DFT results

Formula  Space group  Case  Method  Remark  Result  measured
MnPdBa$_{3}$O$_{6}$  R-3c, No. 167  -  PBE+U  -  formation energy per atom -2.37 eV atom⁻¹  -
trigonal Re4SeTe7  P3m1  -  DFT (PBEsol)  -  computed VBM–CBM gap 0.00 eV  -
CdZnCl4  -  sheet  DFT-LDA  -  ionization potential (IP) 7.95 eV  -
SnRu$_{3}$YSi  P-6m2, No. 187  +1.2% biaxial strain parallel to (0001)  DFT (PBE)  -  cell volume per atom 18.4 Å3/atom  -
GaFe$_{2}$As  P2$_{1}$, No. 4  +1% biaxial strain parallel to (001)  DFT-LDA  -  DOS within ~0.2 eV of E$_{F}$ 1.141 states/eV per atom; strain energy 2.189 meV/atom; mean in-plane stress (negative in compression) 2.920 GPa  -
VNbS4  P-6m2  -  PBE+D3(BJ)  -  formation energy per atom -1.06 eV atom⁻¹  -
NbTa$_{2}$N$_{3}$  P-62m, No. 189  external pressure of 4 GPa  r2SCAN meta-GGA  -  density of states at the Fermi energy 0.101 states/eV per atom  -
ReMoS$_{4}$  P-6m2, No. 187  external pressure of 2 GPa  revPBE  -  DOS within ~0.2 eV of E$_{F}$ 0.517 states/eV per atom  -
AlInZn$_{2}$O$_{5}$  P6$_{3}$/mmc, No. 194  +1% biaxial strain parallel to (0001)  HSE06@PBE  -  computed VBM–CBM gap 3.38 eV  -
Cr$_{4}$Ru$_{2}$O$_{11}$  C2/m, No. 12  -  r2SCAN meta-GGA  -  largest local spin magnetic moment μ$_{spin}$ 2.710 Bohr magnetons  -
Zr2PtNi  P4/mmm  -  DFT (PBEsol)  -  DOS within ~0.2 eV of E$_{F}$ 1.107 states/eV per atom; average v$_{F}$ 4.001 10⁵ m/s  -
ordered Ga$_{0.75}$Al$_{0.25}$P$_{0.75}$Sb$_{0.25}$  P3m1, No. 156  fixed Ga$_{3}$AlAs$_{3}$Sb cell  MACE-MPA-0 (machine-learned potential)  -  Hill shear modulus 31.38 GPa; Young's modulus (Voigt–Reuss–Hill average) 75.97 GPa; elastic tensor component C$_{11}$ 81.00 GPa; elastic tensor component C$_{12}$ 24.63 GPa; elastic tensor component C$_{13}$ 19.44 GPa; elastic tensor component C$_{33}$ 106.3 GPa  -
Ti$_{3}$GeO$_{8}$  Cm, No. 8  -3% biaxial strain parallel to (100)  rigid-ion Morse (force field)  -  cell volume per atom 11.0 Å3/atom  -
gallium monotelluride (GaTe)  -  freestanding sheet, in-plane strain: -1%, biaxial  r2SCAN meta-GGA  -  electron effective mass m* 0.28 m_e  -
AlAuPt$_{10}$P$_{2}$  Pmmm, No. 47  -  DFT (PBE)  -  formation energy per atom -0.39 eV atom⁻¹  -
RbClF$_{2}$  R-3m, No. 166  -  PET-MAD-S 1.6 (machine-learned potential)  -  bulk modulus B 25 GPa  -
fcc cobalt metal  -  -  TPSS  -  magnetic moment 1.69 μB per atom  saturation moment per atom 1.7 μB (fcc, approximate value)
SnSb$_{2}$S$_{2}$Te$_{2}$  R3m, No. 160  -2.4% biaxial strain parallel to (0001)  rev-vdW-DF2  -  a 4.061 Å; unit cell dimension c 40.30 Å; mass density 5.900 g/cm3; mean distance to the closest neighbouring atom 2.847 Å; shortest bond length from S to its first coordination sphere 2.711 Å; maximum first-shell bond length around sulfur 3.141 Å  -
MgTe$_{3}$  P-42$_{1}$m, No. 113  -3% biaxial strain parallel to (001)  HSE06@PBE  -  computed VBM–CBM gap 0.79 eV  -
GeSc$_{2}$TiO$_{6}$  R3, No. 146  -  DFT (PBEsol)  doubtful  electron effective mass m* 2.46 m_e  -
Nb3Al3C5  P63/mmc  -  SevenNet-0 (machine-learned potential)  -  Hill shear modulus 99.72 GPa; Young's modulus (Voigt–Reuss–Hill average) 257.2 GPa; elastic tensor component C$_{11}$ 366.0 GPa; elastic tensor component C$_{12}$ 174.5 GPa; elastic tensor component C$_{13}$ 121.6 GPa; elastic tensor component C$_{33}$ 290.9 GPa  -
TiOCl  Pmmn  -  r²SCAN+D3(BJ)  -  maximum first-shell bond length around titanium 2.051 Å  -
NbNi$_{3}$Li$_{2}$O$_{8}$  P6$_{3}$mc, No. 186  -  PBE+U  -  cell volume per atom 10.3 Å3/atom  -
SnSi$_{2}$O$_{6}$  C2, No. 5  -2.4% biaxial strain parallel to (001)  SevenNet-0+D3(BJ) (machine-learned potential)  -  cell volume per atom 13.6 Å3/atom  -